Simulation summary

compound, space group, system, functional, mean separation of the defect's beryllium atom from 3 neighbouring oxygen atoms [Å]
α-Al2O3, R-3c, "Be on Al's site, charge -1, C3 symmetry", RPBE at r2SCAN's lattice, 1.642